Simulation summary

Crystal; Symmetry; Case; Method; Remark; Result
Hf4CuGa; I422; -; MS2; doubtful: it includes the strain energy of another functional's geometry; E_f -0.26 eV per atom
Ca4NPTe; Cmcm; -; SOGGA11; doubtful: it includes the strain energy of another functional's geometry; E_f -1.19 eV per atom
rhombohedral F6 Sc1 Tl1; R-3; at 5 gigapascals; mBJ; -; calculated smallest direct gap 6.456 eV
layered perovskite K2SrTa2O7; -; at 12 gigapascals; r2SCAN; -; "wavenumber of the lowest-lying optical phonon at the Brillouin zone centre (negative if imaginary) 71.61 cm-1; average electronic part of the relative permittivity 3.924; mean long-wavelength refractive index 1.981; optical anisotropy Δn (ne − no) -0.083"